We ran DFT-r2SCAN on NbMnFe (space group No. 74) and found that its logarithmic volume derivative of the magnetic moment is 1.93 and its bulk modulus is 147 GPa.
When Ti6PdBi (space group No. 200) is calculated with DFT-r2SCAN, the logarithmic volume derivative of the magnetic moment is 12.2 and the bulk modulus is 115 GPa.
We ran DFT-r2SCAN on FeRh4Ga3 (space group No. 123) and found that its logarithmic volume derivative of the magnetic moment is 0.42 and its bulk modulus is 215 GPa.
When Ba3Pt2O9 (space group R-3c) is calculated with DFT-r2SCAN, the logarithmic volume derivative of the magnetic moment is 0.00 and the bulk modulus is 84.3 GPa.
We ran r2SCAN+U on Mn6VO12 (space group No. 148) and found that its logarithmic volume derivative of the magnetic moment is 0.49 and its bulk modulus is 193 GPa.
When Ti45Se16 (space group C2/m) is calculated with DFT-r2SCAN, the logarithmic volume derivative of the magnetic moment is 6.83 and the bulk modulus is 128 GPa.
When Mn12Zn4CN3 (space group P4/mmm) is calculated with DFT-r2SCAN, the logarithmic volume derivative of the magnetic moment is 0.70 and the bulk modulus is 125 GPa.
When ScTaAl2 (space group No. 123) is calculated with DFT-r2SCAN, the logarithmic volume derivative of the magnetic moment is 1.18 and the bulk modulus is 116 GPa.
We ran r2SCAN+U on Eu2Mo2O7 (space group R-3m) and found that its logarithmic volume derivative of the magnetic moment is 0.09 and its bulk modulus is 181 GPa.
When TaCoRhIr (space group No. 47) is calculated with DFT-r2SCAN, the logarithmic volume derivative of the magnetic moment is 2.42 and the bulk modulus is 260 GPa.
We ran r2SCAN+U on CrRhO4 (space group Cmmm) and found that its logarithmic volume derivative of the magnetic moment is 1.38 and its bulk modulus is 243 GPa.
When EuPtGe3 (space group I4mm) is calculated with DFT-r2SCAN, the logarithmic volume derivative of the magnetic moment is 0.03 and the bulk modulus is 94.6 GPa.